Simulation summary

| Compound | Case | Theory | Remark | Long-range diffusion barrier relative to the most stable site, q = +1 [eV] |
|---|---|---|---|---|
| interstitial H in amorphous In-Si-Zn-O with an In:Si:Zn atomic ratio of 3:1:2 | averaged over samples | HISS | a learned potential made the glass; the activation energy is too high, to judge by measurements on In-Ga-Zn oxides | 1.32 |